{"compound": "Al3Sc", "space_group": "Pm-3m", "system": "Ar on Sc's site", "method": "DFT-PBEsol", "remark": "not checked against measurements", "relative formation energy of Ar (most stable site = 0) under extreme Al-rich conditions, at which a native defect forms at no energy cost [eV]": 0.00, "relative formation energy of Ar (most stable site = 0) under extreme Sc-rich conditions, at which a native defect forms at no energy cost [eV]": 1.27, "defect formation energy relative to the lowest-energy Ar site, with chemical potentials halfway between their extremes [eV]": 0.00}
{"compound": "clean Ru(0001)", "system": "surface Ru atom (bonded to 9 Ru, and to 2 O of the adsorbate; 0.1 Å above the adsorbate-free surface's top heavy atom; one of 2 alike) beside intact adsorbed RuO4, 0.99 nm⁻² coverage", "method": "PBEsol ΔSCF on r2SCAN+rVV10 geometries", "remark": "its lab check passed, but had no case like this; partly dissociated, with a bond stretched by over 18%; at best metastable, as a reacted form is lower", "Ru 3d5/2 binding energy (referenced to the Fermi level, calibrated to one measured line) [eV]": 280.23, "Ru 3d5/2 chemical shift referenced to the substrate's own Ru 3d5/2 line [eV]": 0.23}
{"compound": "low-density a-InGaZnO4 (ρ = 5.24 g/cm³)", "system": "Zn atom (bonded to 4 O at 1.88 to 2.07 Å), no defects, quench #4", "method": "LAK on r2SCAN geometries", "remark": "such values missed their lab check; a learned potential made the glass", "⁶⁷Zn quadrupole coupling constant (C_Q) [MHz]": -28.8}
{"compound": "BN", "space_group": "F-43m", "system": "(111) CTB, rotation twin, 3% tensile strain normal to the plane, including the work done against that constant stress", "method": "HSE06 on r2SCAN geometries", "fault-induced potential step ΔV (electron potential energy), crossing towards the cation face [eV]": 0.042}